Calculated properties

Formula, System, Theory, Remark, Result
rubidium–ruthenium neutral-atom pair in isolation, "lowest state identified, spin-unrestricted SCF", scalar-relativistic r2SCAN, -, spin-squared expectation value ⟨S²⟩ at 0.3 Å 0.75; spin-squared expectation value ⟨S²⟩ at 0.35 Å 1.75; spin-squared expectation value ⟨S²⟩ at 0.4 Å 0.75; spin-squared expectation value ⟨S²⟩ at 0.45 Å 0.75; spin-squared expectation value ⟨S²⟩ at 0.5 Å 0.75; spin-squared expectation value ⟨S²⟩ at 0.6 Å 0.75
the gas-phase reaction Sb(OEt)3 → Sb(OH)(OEt)2 + C2H4, -, transition-state theory on CCSD(T)//PBE0-D3(BJ), not checked against measurements, log10(k∞/s⁻¹) at 200 °C -15.2; log10(k∞/s⁻¹) at 300 °C -10.1; log10(k∞/s⁻¹) at 400 °C -6.6
gas-phase reaction [ScF3]2 → 2 ScF3, -, ωB97M-V//PBE0-D3(BJ), not checked against measurements, dissociation enthalpy at 298 K 238.4 kJ mol⁻¹; reaction Gibbs free energy at 298 K and 1 bar 188 kJ mol⁻¹; reaction Gibbs free energy at 500 K and 1 bar 152 kJ mol⁻¹; reaction Gibbs free energy at 700 K and 1 bar 118 kJ mol⁻¹
amorphous In-Ga-Zn-O (In:Ga:Zn = 1:4:1), "In atom (with a share of the trapped electrons; neighbours O at 2.10, 2.14, 2.21 and 2.57 Å; nearest metal Ga at 2.67 Å; 1.56 Å from the defect) at an O vacancy holding one H (charge -1; as H on metal; the missing O was bonded to 1 In and 2 Ga; nearest metals Ga at 1.5 Å, In at 1.6 Å, Ga at 2.3 Å, Ga at 3.3 Å and Zn at 3.6 Å)", LAK ΔSCF on r2SCAN geometries, "not checked against measurements; a learned potential made the glass; metals trap two of the electrons, and in HSE06 such forms are almost never as stable as charge +1; without the cell's charged background, about 0.2 eV higher per unit of positive charge", "EB(In 3d) − ⟨EB(In 3d, defect-free film)⟩ -0.32 eV"
Sn solute at the Cu(111)∥BLG coincidence-lattice interface, "one solute in every 0.66 nm², 12:13 surface cells coincident, 16.1° twist, graphene lattice strained by -1.5% and -1.5%", r2SCAN+rVV10, "the same calculation in r2SCAN missed its lab check; an idealized interface, with no sites tried inside the graphene", "change in Griffith work of interfacial separation per solute atom (Rice-Wang, negative if embrittling), solute on the copper fracture surface -0.34 eV; ΔW_sep (solute on the Cu fracture surface) -0.08 J/m²"
hydroxylated (0001) surface of α-Al2O3 with a bridging OH density of 15.3 nm⁻², "C atom (bonded to 2 H, C and Zn; one of 2 alike) of intact adsorbed ZnEt2, coverage = 0.73/nm2", HSE06 ΔSCF on r2SCAN+rVV10 geometries, not checked against measurements, "core-level C 1s binding-energy shift (relative to C bonded to 2 H, C and Zn in gaseous ZnEt2) -1.59 eV"
SiCl* → Cl* + Si* on Si-terminated IrSi(011) (b < a < c setting), -, harmonic transition-state theory on optB88-vdW//rev-vdW-DF2, the same calculation in rev-vdW-DF2 missed its lab check on barriers; the saddle is mainly another motion than the bond's breaking, "log10(k1/s⁻¹), forward step, T = 200 °C 8.8; log10(k1/s⁻¹), forward step, T = 300 °C 9.5; log10(k1/s⁻¹), forward step, T = 400 °C 9.9; log10 of the reverse rate coefficient in s⁻¹ per surface site at 300 °C, for unit coverages of the reacting species 7.6"
InGaZnO4 in the amorphous phase, "Zn atom (bonded to 4 O; 2.86 Å from the defect) at interstitial H (charge -1; as a hydroxyl; nearest metals Zn at 2.4 Å, Ga at 2.5 Å, Ga at 2.7 Å, Zn at 2.9 Å and Zn at 2.9 Å)", LAK on r2SCAN geometries, "such values missed their lab check; a learned potential made the glass; it may ionize in a larger cell; metals trap two of the electrons, and in HSE06 such forms are almost never as stable as charge +1", zinc-67 quadrupolar coupling C_Q -19.3 MHz